Calculated properties

Nb2CuGe (P4/mmm) by DFT-HSE06 => C13 148.8 GPa, C33 231.6 GPa, C44 116.1 GPa, ν_VRH 0.341